Relaxed structures from a DFT study of La on Hf's site next to Ta on Hf's site in HfO2 (P21/c)

They can include metastable forms, forms that only their symmetry keeps from distorting, and reference structures, such as a clean host or a free molecule. Many lattices were held, and may come from another functional. Learned potentials proposed many of the starting structures, and made any amorphous part.

A supercell with the defect (46 Hf, 1 La, 96 O and 1 Ta atoms, charge +1, net moment 1 μB), relaxed in HSE06:
144
Lattice="-4.2489 10.3633 -5.2169 4.2489 10.3633 5.2169 11.0918 -5.1816 -5.2374" pbc="T T T"
La 7.855 5.28 -8.973
O 6.12 6.566 -7.874
O 6.547 3.724 -7.68
O 6.687 9.045 -7.735
O 8.491 11.23 -7.071
O 8.482 0.871 -7.042
O 3.353 6.029 -7.033
O 8.553 6.063 -6.861
Hf 5.093 10.135 -6.762
Hf 5.083 4.96 -6.748
Hf 7.288 2.347 -6.294
Hf 2.225 7.557 -6.337
Hf 7.292 7.55 -6.288
O 9.021 -1.705 -6.032
O 3.9 3.462 -6.01
O 9.022 3.456 -6.035
O 3.924 8.627 -6.041
O -1.262 8.681 -5.991
O 9.024 8.66 -6.026
O 10.86 -3.862 -5.439
O 0.647 6.416 -5.369
O 10.848 11.57 -5.35
O 5.734 1.249 -5.334
O 10.853 1.25 -5.344
O 5.73 6.426 -5.305
O 10.897 6.465 -5.304
O 5.719 11.612 -5.35
O 0.596 11.662 -5.324
O 6.219 3.921 -5.092
O 1.108 9.107 -5.135
O 6.209 9.103 -5.118
O 8.021 12.054 -4.45
O 8.043 1.715 -4.407
O 2.92 6.91 -4.422
O 8.024 6.943 -4.373
O 2.927 12.091 -4.436
O -2.029 12.278 -4.433
Hf -0.406 7.842 -4.256
Hf 9.706 13.132 -4.159
Hf 4.657 13.164 -4.158
Hf 9.784 -2.394 -4.145
Hf 4.657 2.802 -4.142
Hf 9.748 2.805 -4.131
Hf 4.641 7.99 -4.141
Hf 9.753 8.002 -4.134
Ta -0.432 13.244 -4.14
Hf 6.879 0.198 -3.698
Hf 11.969 0.212 -3.714
Hf 1.792 5.377 -3.697
Hf 6.869 5.405 -3.696
Hf 11.998 5.415 -3.681
Hf 1.742 10.617 -3.723
Hf 6.853 10.566 -3.7
Hf 11.977 10.567 -3.706
Hf 6.879 15.755 -3.715
O 8.603 -0.882 -3.423
O 3.491 4.312 -3.407
O 8.595 4.331 -3.437
O 3.448 9.503 -3.433
O 8.581 9.496 -3.414
O 3.479 14.676 -3.432
O 8.585 14.672 -3.431
O -1.139 9.488 -3.302
O 0.186 11.829 -2.763
O 5.309 1.327 -2.722
O 10.421 1.327 -2.747
O 0.226 6.537 -2.729
O 5.3 6.528 -2.719
O 10.415 6.52 -2.727
O 10.409 11.643 -2.748
O 5.293 11.692 -2.74
O 5.31 16.879 -2.743
O 5.787 -1.339 -2.513
O 5.792 3.85 -2.484
O 10.878 3.844 -2.508
O 0.688 3.86 -2.501
O 5.761 9.032 -2.511
O 10.904 9.024 -2.517
O 0.664 14.238 -2.515
O 5.788 14.197 -2.517
O 0.726 9.117 -2.438
O 2.493 0.872 -1.784
O 7.612 0.851 -1.811
O 2.512 6.039 -1.807
O 7.598 6.04 -1.793
O 12.731 6.067 -1.831
O 2.466 11.237 -1.826
O 7.61 11.235 -1.823
O 2.512 16.412 -1.802
Hf 4.238 15.311 -1.564
Hf 4.215 -0.209 -1.537
Hf -0.907 4.959 -1.524
Hf 4.254 4.996 -1.539
Hf 9.329 4.974 -1.536
Hf 9.33 10.15 -1.545
Hf 4.2 10.16 -1.549
Hf -0.897 15.329 -1.505
Hf -0.871 10.18 -1.347
Hf 1.343 2.415 -1.115
Hf 6.456 2.365 -1.107
Hf 11.534 2.37 -1.113
Hf 1.344 7.513 -1.052
Hf 6.446 7.57 -1.092
Hf 11.555 7.564 -1.089
Hf 6.446 12.734 -1.091
Hf 1.347 12.77 -1.076
Hf 1.283 17.915 -1.115
O 3.121 3.476 -0.796
O 8.155 3.455 -0.826
O 13.182 3.488 -0.823
O 8.157 8.646 -0.811
O 3.022 8.651 -0.81
O 3.059 13.824 -0.822
O 4.889 6.44 -0.111
O 9.991 6.441 -0.126
O 4.874 11.622 -0.138
O 0.113 19.325 -0.028
O 0.264 3.932 0.11
O 10.45 3.923 0.098
O 5.341 9.115 0.09
O 10.47 9.106 0.096
O 0.256 14.279 0.113
O 5.361 14.29 0.102
O 5.335 3.916 0.151
O 0.241 9.103 0.157
O 2.087 6.876 0.786
O 7.181 6.926 0.805
O 12.308 6.897 0.783
O 2.097 12.083 0.796
O 7.182 12.084 0.802
O 2.037 17.319 0.817
Hf 3.798 7.998 1.069
Hf 8.908 7.992 1.071
Hf 3.802 13.168 1.071
Hf 6.03 5.427 1.534
Hf 6.006 10.579 1.512
O 2.681 4.306 1.758
O 2.606 9.481 1.81
O 7.727 9.494 1.816
O 2.635 14.695 1.793
O 4.442 6.53 2.492
O 4.463 11.707 2.461
O 4.93 9.035 2.68
Hf 3.339 10.137 3.674
